Within r2SCAN+rVV10, K2HgSnSe4 (space group I-42m) is found to have a magnetization M of 0.00 μB/atom.